Calculated properties

When one indium atom incorporated on the niobium sublattice of NbSi2 at 3.3 Å below the silicon-terminated (10-12) face is calculated with BEEF-vdW on rescaled rev-vdW-DF2 geometries (remark: the same calculation in rev-vdW-DF2 missed its lab check on pure metals), the energy change on replacing one niobium atom with indium drawn from gaseous InH3 less 3/2 H2, the removed atom going to solid niobium is 1.98 eV and the energy of the impurity at this site relative to the same kind of site 4.1 Å deep (negative means more stable here) is -0.39 eV.

We ran rev-vdW-DF2 on Ta-doped Cu(110) (one substitutional dopant, site 1.2 Å below the surface) (remark: this method missed its lab check on pure metals) and found that its reaction energy ΔE for host + Ta(s) → Ta-substituted host + Cu(s) is 1.10 eV and its energy of the impurity at this site relative to the same kind of site 3.7 Å deep (negative means more stable here) is -0.08 eV.

When one ruthenium atom incorporated on the titanium sublattice of C54-type TiSi2 at 4.7 Å below the silicon-terminated (111) face (axes a < b < c) is calculated with RPBE on rescaled rev-vdW-DF2 geometries (remark: the same calculation in rev-vdW-DF2 missed its lab check on pure metals; the clean surface is partly reconstructed), the reaction energy ΔE for host + Ru(s) → Ru-substituted host + Ti(s) is 0.60 eV.

When B in place of one Co atom in the top plane of the ferromagnetic Co(0001) surface is calculated with BEEF-vdW on rescaled rev-vdW-DF2 geometries (remark: the same calculation in rev-vdW-DF2 missed its lab check on pure metals), the formation energy of substitutional B on the Co site relative to BH3(g) − 3/2 H2(g) and ferromagnetic Co(s) is -0.36 eV and the energy of the impurity at this site relative to the same kind of site 4.0 Å deep (negative means more stable here) is -0.56 eV.

We ran BEEF-vdW on rescaled rev-vdW-DF2 geometries on Al-doped Ru(0001) (one substitutional dopant, site 4.2 Å below the surface) (remark: the same calculation in rev-vdW-DF2 missed its lab check on pure metals) and found that its reaction energy ΔE for host + Al(s) → Al-substituted host + Ru(s) is -0.67 eV.

When Sn substituting for one Al atom at a depth of 1.1 Å in Al-terminated Al3Ta(110) is calculated with r²SCAN+rVV10 on rescaled rev-vdW-DF2 geometries (remark: the same calculation in rev-vdW-DF2 missed its lab check on pure metals), the formation energy of substitutional Sn on the Al site (relative to bulk solid α-Sn and Al) is 0.73 eV and the energy of the impurity at this site relative to the same kind of site 4.0 Å deep (negative means more stable here) is -0.70 eV.

When Br substituting for one Ru atom at a depth of 4.2 Å in Ru/Si-terminated RuSi(110) (CsCl structure) is calculated with RPBE on rescaled rev-vdW-DF2 geometries (remark: the same calculation in rev-vdW-DF2 missed its lab check on pure metals), the substitution energy ΔE_sub (Br source: HBr gas minus 0.5 H2, Ru sink: solid Ru) is 7.23 eV.

When P in place of one Si atom 4.5 Å below the Si-terminated hexagonal MoSi2(10-11) surface is calculated with RPBE on rescaled rev-vdW-DF2 geometries (remark: the same calculation in rev-vdW-DF2 missed its lab check on pure metals), the energy change on replacing one silicon atom with phosphorus drawn from gaseous PH3 less 3/2 H2, the removed atom going to solid silicon is 0.45 eV.

We ran BEEF-vdW on rescaled rev-vdW-DF2 geometries on ruthenium substituting for a single nickel atom 4.4 Å beneath the nickel-terminated (100) surface of delta-Ni2Si (axes b < a < c) (remark: the same calculation in rev-vdW-DF2 missed its lab check on pure metals; the clean slab may be magnetic) and found that its E_f(Ru_Ni) vs. solid Ru and FM bulk Ni is 0.19 eV.

We ran rev-vdW-DF2 on P in place of one Mo atom in the top plane of the Mo(110) surface (remark: this method missed its lab check on pure metals) and found that its energy change on replacing one molybdenum atom with phosphorus drawn from gaseous PH3 less 3/2 H2, the removed atom going to solid molybdenum is -2.07 eV and its energy of the impurity at this site relative to the same kind of site 4.4 Å deep (negative means more stable here) is -1.79 eV.

When Rh_W in a-WN (mean over sites) is calculated with DFT (r2SCAN) (remark: not checked against measurements; a learned potential made the glass), the substitution energy relative to bulk Rh and bulk W is 0.83 eV.

We ran RPBE on r²SCAN geometries on Mo_Ti in a-Ti38B25N37 (mean over sites) (remark: not checked against measurements; a learned potential made the glass) and found that its substitution energy relative to bulk Mo and bulk Ti is 1.97 eV.